{"compound": "WAlS4", "space_group": "Cmmm", "method": "rev-vdW-DF2", "theoretical band gap [eV]": 0.00}
{"compound": "Sc2AsSe", "space_group": "C2/m", "method": "SG4", "theoretical band gap [eV]": 0.00}
{"compound": "Mg4ZnO5", "space_group": "I4/mmm", "method": "HSE06 hybrid DFT", "theoretical band gap [eV]": 4.64}
{"compound": "Ti2AuZn", "space_group": "I4/mmm", "method": "HSE06 hybrid DFT", "theoretical band gap [eV]": 0.00}
{"compound": "LaIr2P2", "space_group": "I4/mmm", "system": "at 6 GPa", "method": "DFT (PBEsol)", "theoretical band gap [eV]": 0.00}
{"compound": "CsLiZnTe2", "space_group": "I-4m2", "method": "HSE06 hybrid DFT", "theoretical band gap [eV]": 2.40}
{"compound": "Sc3AlC", "space_group": "P63/mmc", "method": "WC", "theoretical band gap [eV]": 0.00}
{"compound": "Li3Nb3Fe2OsSn3", "space_group": "Imm2", "method": "N12-SX", "theoretical band gap [eV]": 1.11}